1. ScPd2Co [P4/mmm, No. 123]: DFT (PBEsol) MAE density (easy axis if positive) -0.005 MJ/m³, orbital magnetic moment of the most magnetic element 0.132 μB, ν (Hill average) 0.311, longitudinal acoustic velocity (polycrystalline average) 5.319 km s⁻¹, isotropic aggregate V_S 2.785 km s⁻¹, elastic-constant Debye temperature T_D 380.8 K
2. MnGaAl2 [I4/mmm, No. 139]: DFT-LDA MAE density (easy axis if positive) 0.253 MJ/m³, orbital magnetic moment of the most magnetic element 0.009 μB, ν (Hill average) 0.257, longitudinal acoustic velocity (polycrystalline average) 6.517 km s⁻¹, isotropic aggregate V_S 3.728 km s⁻¹, elastic-constant Debye temperature T_D 521.2 K
3. ScMnPd2 [P4/mmm, No. 123]: DFT (PBEsol) MAE density (easy axis if positive) -0.513 MJ/m³, orbital magnetic moment of the most magnetic element 0.018 μB, ν (Hill average) 0.313, longitudinal acoustic velocity (polycrystalline average) 5.160 km s⁻¹, isotropic aggregate V_S 2.694 km s⁻¹, elastic-constant Debye temperature T_D 360.8 K
4. TiPd2Co [P4/mmm, No. 123]: DFT (PBEsol) MAE density (easy axis if positive) -0.151 MJ/m³, orbital magnetic moment of the most magnetic element 0.053 μB, ν (Hill average) 0.274, longitudinal acoustic velocity (polycrystalline average) 6.000 km s⁻¹, isotropic aggregate V_S 3.349 km s⁻¹, elastic-constant Debye temperature T_D 467.4 K
5. V3Mn4Ga [Pmmm, No. 47]: rVV10 (remark: doubtful) MAE density (easy axis if positive) -0.090 MJ/m³, orbital magnetic moment of the most magnetic element 0.024 μB, ν (Hill average) 0.278, longitudinal acoustic velocity (polycrystalline average) 6.806 km s⁻¹, isotropic aggregate V_S 3.772 km s⁻¹, elastic-constant Debye temperature T_D 543.0 K
6. ZrFe2In [P4/mmm]: DFT-LDA MAE density (easy axis if positive) -0.202 MJ/m³, orbital magnetic moment of the most magnetic element 0.027 μB, ν (Hill average) 0.307, longitudinal acoustic velocity (polycrystalline average) 5.572 km s⁻¹, isotropic aggregate V_S 2.942 km s⁻¹, elastic-constant Debye temperature T_D 403.0 K
7. CrNi2Ga [P4/mmm, No. 123]: DFT (PBEsol) MAE density (easy axis if positive) -0.561 MJ/m³, orbital magnetic moment of the most magnetic element -0.001 μB, ν (Hill average) 0.317, longitudinal acoustic velocity (polycrystalline average) 5.720 km s⁻¹, isotropic aggregate V_S 2.958 km s⁻¹, elastic-constant Debye temperature T_D 433.1 K
8. MnPtNi2 [P4/mmm, No. 123]: DFT (PBEsol) MAE density (easy axis if positive) 7.999 MJ/m³, orbital magnetic moment of the most magnetic element 0.080 μB, ν (Hill average) 0.293, longitudinal acoustic velocity (polycrystalline average) 5.285 km s⁻¹, isotropic aggregate V_S 2.859 km s⁻¹, elastic-constant Debye temperature T_D 413.9 K
9. NbCo2Fe [P4/mmm, No. 123]: DFT (PBEsol) (remark: not the ground state) MAE density (easy axis if positive) -0.025 MJ/m³, orbital magnetic moment of the most magnetic element 0.052 μB, ν (Hill average) 0.341, longitudinal acoustic velocity (polycrystalline average) 5.919 km s⁻¹, isotropic aggregate V_S 2.908 km s⁻¹, elastic-constant Debye temperature T_D 421.1 K
10. CrPd2Ag [P4/mmm]: rVV10 MAE density (easy axis if positive) 0.184 MJ/m³, orbital magnetic moment of the most magnetic element 0.016 μB, ν (Hill average) 0.313, longitudinal acoustic velocity (polycrystalline average) 4.616 km s⁻¹, isotropic aggregate V_S 2.407 km s⁻¹, elastic-constant Debye temperature T_D 318.7 K
11. Co5Fe3 [Cmmm, No. 65]: DFT-LDA MAE density (easy axis if positive) 0.066 MJ/m³, orbital magnetic moment of the most magnetic element 0.055 μB, ν (Hill average) 0.359, longitudinal acoustic velocity (polycrystalline average) 6.265 km s⁻¹, isotropic aggregate V_S 2.936 km s⁻¹, elastic-constant Debye temperature T_D 450.2 K
12. MnPtCu2 [P4/mmm, No. 123]: DFT-LDA MAE density (easy axis if positive) -4.255 MJ/m³, orbital magnetic moment of the most magnetic element 0.020 μB, ν (Hill average) 0.323, longitudinal acoustic velocity (polycrystalline average) 4.937 km s⁻¹, isotropic aggregate V_S 2.526 km s⁻¹, elastic-constant Debye temperature T_D 363.4 K